Simulation summary

formula, space group, case, method, result
ordered Cd0.5Zn0.5Te, P-4m2, -, GGA-PBEsol, volume 31 Å³/atom
ordered K0.5Na0.5TaO3, P4/mmm, (110) plane strained biaxially by -1.2%, GGA-PBE, "energy relative to the unstrained cell 4.724 meV/atom; mean in-plane stress, positive in tension -4.752 GPa"